{"compound": "ZnSiO3", "space_group": "R32, no. 155", "method": "DFT (PBEsol)", "calculated maximum gap around the Fermi energy [eV]": 3.175, "calculated ε(lowest unoccupied) − ε(highest occupied) [eV]": 3.175}
{"compound": "InMo3Te3", "space_group": "P6_3/m, no. 176", "system": "(0001) surface, 6.8 Å slab", "method": "DFT (PBEsol)", "surface energy [J m⁻²]": 0.92}
{"compound": "MoSi2-type CuHf2", "system": "Sc_Hf, 1 in every 18 substituted", "method": "SCAN", "remark": "doubtful: it includes the strain energy of another functional's geometry", "substitution energy E_sub [eV]": 0.05}
{"compound": "ordered In0.5Ga0.5P", "space_group": "P3m1, no. 156", "method": "PET-MAD-S 1.6+D3(BJ) (machine-learned potential)", "volume per atom [Å³/atom]": 22.6}
{"compound": "Ni6PtMn", "space_group": "P4/mmm, no. 123", "method": "DFT (PBE)", "magnetization M [μB per atom]": 0.88}
{"compound": "K4NaCl5", "space_group": "R-3m", "system": "(11-20) surface, 4.4 Å film", "method": "WC", "ionisation energy [eV]": 5.80}
{"compound": "ordered Ga0.5Al0.5Sb", "space_group": "Pm, no. 6", "system": "Li_i (q = 0), 24 atoms per supercell, pure elements as reference", "method": "DFT (PBEsol)", "E_form [eV]": -0.13}
{"compound": "AlLaCaO4", "space_group": "I4mm, no. 107", "system": "(100) surface, 3.7 Å slab", "method": "vdW-DF-C09", "ionisation energy [eV]": 4.61}
{"compound": "PtNiSi2", "space_group": "Pmn21", "system": "(100) surface, 5.3 Å film", "method": "PET-OMat-S (machine-learned potential)", "surface energy [J m⁻²]": 1.47}
{"compound": "AlFe3", "system": "(110) slab, ~8 Å thick, outermost Fe replaced by Li", "method": "DFT (PBEsol)", "work function φ [eV]": 3.52}
{"compound": "BiSbS3", "space_group": "C2/m, no. 12", "system": "two-dimensional structure, 2-layer slab", "method": "DFT-LDA", "ionisation energy [eV]": 5.71}
{"compound": "Li2Si", "space_group": "R-3m", "system": "Cd substituting for Li (11-fold site), 1 in 16", "method": "PBE+D3", "substitution energy E_sub [eV]": 0.21}
{"compound": "WMo3Se2Te6", "space_group": "Pm", "method": "r2SCAN+rVV10", "calculated maximum gap around the Fermi energy [eV]": 0.860, "calculated ε(lowest unoccupied) − ε(highest occupied) [eV]": 0.860}
{"compound": "AlAs", "system": "(110) surface, 8.0 Å slab", "method": "HSE06@PBE", "conduction band minimum below the vacuum level [eV]": 3.93, "experiment": "AlAs (zincblende, F-43m): electron affinity = 3.5 eV (298 K)"}
{"compound": "ordered HfTe1.5Se0.5", "system": "two-dimensional structure", "method": "CHGNet 0.3.0 (machine-learned potential)", "average two-dimensional elastic modulus E2D [N/m]": 15.29}
{"compound": "MoW2Si6", "space_group": "Fmmm, no. 69", "method": "WC", "remark": "doubtful: it includes the strain energy of another functional's geometry", "E_form [eV/atom]": -0.45}
{"compound": "HfN", "space_group": "I4/mmm", "system": "under +0.75% of biaxial strain in the (001) plane", "method": "DFT (PBE)", "N(E) within ~0.4 eV of EF [states/eV per atom]": 0.307}
{"compound": "NiLiOS", "space_group": "P3m1, no. 156", "system": "V_O (q = 0), 36 atoms per supercell, pure elements as reference", "method": "DFT (PBE)", "remark": "doubtful: it includes the strain energy of another functional's geometry", "E_form [eV]": 2.00}
{"compound": "FeNi4", "space_group": "C2/m", "system": "(100) surface, 7.2 Å film", "method": "DFT (PBE)", "N(E) within ~0.2 eV of EF [states/eV per atom]": 1.442, "near-EF spin polarization [%]": -77.13, "maximum spin magnetic moment on a single atom [μB]": 2.807}
{"compound": "Si5C", "space_group": "I-4m2, no. 119", "system": "V_C (q = 0), supercell of 54 atoms", "method": "GFN1-xTB (tight binding)", "N(E) within ~0.4 eV of EF [states/eV per atom]": 0.186}
{"compound": "ordered CdS0.1Se0.9", "space_group": "P1, no. 1", "system": "As_Se (site 8 of 9), 1 in every 18 substituted", "method": "DFT (PBEsol)", "unit-cell parameter a [Å]": 4.269, "b-axis length [Å]": 7.395, "lattice constant c [Å]": 17.74, "mean dopant-site bond length (CN = 4) [Å]": 2.582, "change in average atomic volume [%]": -0.128}
{"compound": "BPS4", "space_group": "I222, no. 23", "system": "Ge_P, x_Ge = 25%", "method": "PBE+D3(BJ)", "unit-cell parameter a [Å]": 5.299, "b-axis length [Å]": 5.257, "lattice constant c [Å]": 9.119, "mean dopant-site bond length (CN = 4) [Å]": 2.218, "change in average atomic volume [%]": 0.581}
{"compound": "MgZnO2", "space_group": "P-4m2", "system": "N substituting for O, 1 in 16", "method": "SevenNet-0 (machine-learned potential)", "substitution energy E_sub [eV]": 4.79}
{"compound": "MoHfN2O2", "space_group": "C2/m, no. 12", "method": "r2SCAN+rVV10", "calculated minimum direct energy gap [eV]": 1.252}
{"compound": "Ti2Pd3", "space_group": "Cmcm", "system": "(001) surface, 9.1 Å film", "method": "DFT (PBE)", "work function φ [eV]": 4.34}
{"compound": "ordered ZnSe0.5S0.5", "space_group": "P3m1, no. 156", "system": "(11-20) surface, 3.9 Å slab", "method": "DFT (PBEsol)", "surface energy [J m⁻²]": 0.34}
{"compound": "TiGe2SiO8", "space_group": "Pmmn, no. 59", "method": "DFT (r2SCAN)", "E_form [eV/atom]": -2.45}
{"compound": "PtYSb", "space_group": "F-43m, no. 216", "method": "r2SCAN+rVV10", "isotropic shear modulus μ (Hill approximation) [GPa]": 54.42, "isotropic Young's modulus in the Voigt–Reuss–Hill (VRH) scheme [GPa]": 140.4, "elastic constant C11 [GPa]": 183.4, "elastic constant C12 [GPa]": 75.45, "elastic constant C44 [GPa]": 54.71, "ν_VRH": 0.290}
{"compound": "Ba2N", "space_group": "R-3m", "system": "(10-11) surface, 10.1 Å film", "method": "DFT (PBEsol)", "surface energy [J m⁻²]": 0.30}
{"compound": "CSi2", "space_group": "P-3m1, no. 164", "system": "(10-10) surface, 8.3 Å slab", "method": "DFT (PBEsol)", "⟨dNN⟩ [Å]": 1.873, "film thickness t from the outermost nuclear positions [Å]": 8.715, "min. internuclear distance [Å]": 1.821}
{"compound": "Ge7Si", "space_group": "R3", "system": "neutral Ge vacancy (site 2 of 3), 32-atom cell, Ge-rich", "method": "DFT (r2SCAN)", "remark": "doubtful: it includes the strain energy of another functional's geometry", "E_form [eV]": 1.38}
{"compound": "Ga2Al2N3P", "space_group": "P3m1", "system": "(11-20) surface, 6.6 Å film", "method": "DFT-LDA", "remark": "doubtful: it includes the strain energy of another functional's geometry", "surface energy [J m⁻²]": 1.09}